Simulation summary

RbLa$_{2}$Ti$_{2}$TaO$_{10}$ (space group #99) was studied in r2SCAN meta-GGA, where its shear modulus μ equals 34 GPa and its Young's modulus of elasticity equals 92 GPa.

BaSrZrSnO$_{6}$ (space group #216) was studied in r2SCAN+rVV10, where its shear modulus μ equals 101 GPa and its Young's modulus of elasticity equals 252 GPa.

Ba2PrV3O11 (space group P21/c) was studied in r2SCAN+U, where its shear modulus μ equals 26 GPa and its Young's modulus of elasticity equals 68 GPa.

Within r2SCAN meta-GGA, CaPt$_{3}$O$_{6}$ (space group #65) is found to have a shear modulus μ of 73 GPa and a Young's modulus of elasticity of 195 GPa.

Rb$_{3}$Au$_{4}$ (space group #63) was studied in DFT (PBEsol), where its shear modulus μ equals 12 GPa and its Young's modulus of elasticity equals 30 GPa.

GeSeS (space group #14) was studied in r2SCAN+D4, where its shear modulus μ equals 10 GPa and its Young's modulus of elasticity equals 24 GPa.

Within r2SCAN meta-GGA, Ca2TbRuO6 (space group P21/c) is found to have a shear modulus μ of 74 GPa and a Young's modulus of elasticity of 192 GPa.

C$_{2}$H$_{5}$N$_{3}$S$_{2}$ (space group #14) was studied in r2SCAN+rVV10, where its shear modulus μ equals 5 GPa and its Young's modulus of elasticity equals 13 GPa.

LaMg2Ga4 (space group Immm) was studied in r2SCAN meta-GGA, where its shear modulus μ equals 37 GPa and its Young's modulus of elasticity equals 93 GPa.

Within r2SCAN meta-GGA, Ta$_{4}$N$_{5}$ (space group #87) is found to have a shear modulus μ of 182.4 GPa and a Young's modulus of elasticity of 458 GPa.

ZnSnAsP (space group I212121) was studied in r2SCAN meta-GGA, where its shear modulus μ equals 39 GPa and its Young's modulus of elasticity equals 99 GPa.

Within r2SCAN+rVV10, high-temperature monoclinic bismuth phosphate is found to have a shear modulus μ of 37 GPa and a Young's modulus of elasticity of 95 GPa.

BaIr2Ga2 (space group Fddd) was studied in r2SCAN meta-GGA, where its shear modulus μ equals 35 GPa and its Young's modulus of elasticity equals 94 GPa.

Within r2SCAN+rVV10, Ga$_{3}$PSe$_{3}$ (space group #160) is found to have a shear modulus μ of 35 GPa and a Young's modulus of elasticity of 88 GPa.

Within r2SCAN+rVV10, Rb$_{3}$LaSb$_{2}$O$_{6}$ (space group #164) is found to have a shear modulus μ of 24 GPa and a Young's modulus of elasticity of 60 GPa.

Within r2SCAN meta-GGA, Y$_{6}$MgNi$_{2}$ (space group #71) is found to have a shear modulus μ of 19 GPa and a Young's modulus of elasticity of 52 GPa.

In$_{2}$BiAs (space group #122) was studied in r2SCAN+rVV10, where its shear modulus μ equals 22 GPa and its Young's modulus of elasticity equals 57 GPa.

Within r2SCAN meta-GGA, Y4GeTe3 (space group Pm-3m) is found to have a shear modulus μ of 40 GPa and a Young's modulus of elasticity of 100 GPa.

Ti$_{2}$MoPb (space group #225) was studied in r2SCAN meta-GGA, where its shear modulus μ equals 43 GPa and its Young's modulus of elasticity equals 117 GPa.

Within r2SCAN+rVV10, In2F3 (space group P21/c) is found to have a shear modulus μ of 6 GPa and a Young's modulus of elasticity of 16 GPa.

Within r2SCAN+D4, cadmium hydroxychloride (space group #164) is found to have a shear modulus μ of 14 GPa and a Young's modulus of elasticity of 37 GPa.

chromium(III) selenide (space group #163) was studied in r2SCAN meta-GGA, where its shear modulus μ equals 42 GPa and its Young's modulus of elasticity equals 103 GPa.

LuAgTe$_{2}$ (space group #156) was studied in r2SCAN meta-GGA, where its shear modulus μ equals 15 GPa and its Young's modulus of elasticity equals 40 GPa.

TiSiO3 (space group C2/m) was studied in r2SCAN+U+rVV10, where its shear modulus μ equals 56 GPa and its Young's modulus of elasticity equals 148 GPa.